| Crystal | Space group | System | Method | Substitution energy [eV] |
|---|---|---|---|---|
| ScAlN2 | P-3m1 | Sn substituting for Sc (site 1 of 2), 1 in 12 | r2SCAN+rVV10 | 5.51 |